crystal & symmetry & system & method & remark & result \\
\hline
In-Ga-Zn oxide (amorphous, 10:1:1 metal atomic ratio) & - & In atom (bonded to 5 O at 1.99 to 2.26 Å), pristine structure from quench run 4 & LAK on r2SCAN geometries & such values missed their lab check, which had only other elements; a learned potential made the glass & indium-115 quadrupolar coupling C_Q -258 MHz \\
the gas-phase dissociative electron attachment e⁻ + RuMeF3 → RuF3⁻ + CH3 & - & - & ωB97M-V//ωB97X-D3(BJ) & not checked against measurements; a ground state's spin is unsure & thermodynamic threshold energy at 0 K -0.97 eV \\
polar orthorhombic (Pca21) ZrO2 with Y on 6.25% of the cation sites and F on 3.12% of the anion sites & - & cell relaxed to zero stress, single Zr30Y2O62F2 SQS, all units switched together through Pbcm, oxygen penetrating the cation planes & r2SCAN+rVV10 & - & mean distance moved by the anions relative to the cations 0.710 Å; Z* of an anion averaged over its travel -1.95 e \\
non-crystalline Ga2O3 & - & O atom (bonded to 4 Ga; 3.29 Å from the defect) at an O vacancy holding one H (charge -1; as H on metal; the missing O was bonded to 3 Ga; nearest metals Ga at 1.8 Å, Ga at 1.9 Å, Ga at 2.4 Å, Ga at 3.3 Å and Ga at 3.6 Å) & r²SCAN & such values missed their lab check; a learned potential made the glass; metals trap two of the electrons, and in HSE06 such forms are almost never as stable as charge +1; the sign means little, as η is near 1 & ¹⁷O C_Q 2.79 MHz; η_Q 0.93 \\
amorphous InGaZnO4 & - & O atom (bonded to 2 In and 1 Zn; to 2 In and 1 Ga without the defect; 1.48 Å from the defect) at interstitial H (charge +1; as a hydroxyl; nearest metals Ga at 2.3 Å, Zn at 2.6 Å, In at 2.8 Å, In at 2.9 Å and In at 3.0 Å) & r²SCAN & not checked against measurements; a learned potential made the glass; includes a lasting rearrangement of the glass; without the cell's charged background, about 0.2 eV higher per unit of positive charge; with the core hole its sign may differ & O 1s binding energy shift without final-state effects, relative to the O average in the defect-free film -0.45 eV; initial-state chemical shift of the O 1s XPS binding energy from the same atom's defect-free value -0.34 eV \\
Ru(EtCp)2 adsorbed on Mo(110), with half a layer of O in threefold hollows (2×1) & - & molecular adsorption, coverage 0.89 nm⁻² & r2SCAN+rVV10 & - & shortest C-Mo bond length between adsorbate and surface 2.99 Å; largest change in C-C bond length on adsorption 0.021 Å; maximum adsorption-induced Ru–C bond length change 0.020 Å \\
the gas-phase dissociative ionization e⁻ + Y(OMe) → Y⁺ + OCH3 + 2 e⁻ & - & - & PBE0-D3(BJ)//ωB97X-D3(BJ) & not checked against measurements; a ground state's spin is unsure & thermodynamic threshold energy at 0 K 11.18 eV \\
polar o-phase ZrO2 (Pca2_1) doped with Sc on 6.25% of cation sites, with 1.56% of the O sites vacant for charge compensation and a further 1.56% vacant uncompensated & - & fully relaxed (zero stress), one Zr30Sc2O62 SQS realization, single ferroelectric domain, Voigt axes 1 ∥ long lattice vector and 3 ∥ P counted from fluorite & r2SCAN+rVV10 & not checked against measurements & C11 360 GPa; C22 372 GPa; C33 367 GPa; C23 125 GPa; C13 112 GPa; C12 145 GPa \\
cubic Al3Li & Pm-3m, No. 221 & Li-site vacancy (V(Li)) & r2SCAN + transition-state theory with r2SCAN vibrations & this method missed its lab check on diffusion in compounds; a lower path may exist & lg D of the migrating defect, D in cm² s⁻¹, 300 °C -12.3 \\
CH3CHCH_ads → CH3CCH_ads + H_ads on aluminum-terminated RuAl(100) & - & - & r2SCAN+rVV10//rev-vdW-DF2 & not checked against measurements; the program warned about an electronic state & reaction energy for separately adsorbed reactants and products 0.61 eV \\
CO adsorbed on Rh(111) with a precoverage of 9.9 AlCl nm⁻² & - & in-plane cell area 1.01 nm² & rev-vdW-DF2 & the layer rearranges into a higher form than its reference, and a lower one may exist; an adsorbed state may be short-lived & minimum adsorbate–surface C–Rh distance 2.02 Å; d_C–O of the adsorbed species 1.21 Å \\
germanium (Ge) & - & substitutional H (H(Ge)) & DD-RSH-CAM & an unsure finite-size correction; spin-orbit coupling matters here, and is left out; may be too deep; this method missed its lab check & acceptor ionization energy (0/−1) 0.03 eV; (0/−1) level's depth below the conduction band minimum 0.68 eV \\
Cu & Fm-3m & C-C pair (interstitial C), 108-site supercell, 4.38 Å apart, sharing no host neighbours, each C beside 6 Cu & RPBE on rescaled r2SCAN geometries & not checked against measurements; may not be converged with the k-mesh & E_b (positive if bound) 0.009 eV \\
hydrogenated amorphous silicon nitride (SiN:H) with 20% H (modelled as Si44N62H26) & - & reaction Si-N + NH3 → Si-NH2 + H-N of one molecule with one Si-N bond, at one 1.75 Å bond picked as typical, with the attacked Si bonded to 4 N, and the leaving N to 3 Si at angles of 116° and 125° to the bond & r2SCAN+rVV10 & this method missed its lab check on reaction energies; the glass is a bond-switching model; the attacked bond doesn't fully break & ΔG of reaction at 25 °C, 1 bar per gas 2.54 eV; ΔG of reaction at 400 °C, 1 bar per gas 3.20 eV; ΔG of reaction at 900 °C, 1 bar per gas 4.03 eV \\
EI fragmentation SiH3(NCO) + e⁻ → [NCO]⁺ + SiH3 + 2e⁻ (gas phase) & - & - & r2SCAN-D4//ωB97X-D3(BJ) & not checked against measurements & thermodynamic threshold energy at 0 K 16.47 eV \\
perovskite SrTiO3 & - & (110) film clamped to the lattice of SrIrO3, space group Cc, pseudocubic axes a ≤ b & GGA-PBEsol & not checked against measurements & length of lattice vector a 3.898 Å; b-axis lattice constant 3.898 Å; cell length c 3.927 Å; cell volume per formula unit 59.67 Å^3; mean bridging-anion bond angle between neighbouring octahedra 169.9 deg; greatest deviation of any interaxial angle from 90° 0.9 deg \\